Calculated properties

crystal  space group  method  spectral width of the hyperbolic regime [eV]  mean imaginary dielectric constant ε₂ due to interband transitions at wavelengths of 800 to 2500 nm
In$_{2}$La$_{4}$O  I4/mmm  r2SCAN  0.00  31
Cu$_{2}$La$_{8}$Ni  C2/m  r2SCAN  0.00  55
NiSn$_{3}$Y  I4mm  r2SCAN  0.00  49
Al$_{4}$La$_{2}$NiPt$_{3}$  P$\bar{4}$m2  r2SCAN  0.00  36
Co$_{2}$Pt$_{2}$Zr$_{7}$  Imm2  r2SCAN  0.00  50
YHf2Ir3  P4/mmm  r2SCAN  0.00  36
In$_{8}$LaPd$_{4}$  I4/mmm  r2SCAN  0.00  39
IrLa$_{3}$Sr  Imma  r2SCAN  0.00  35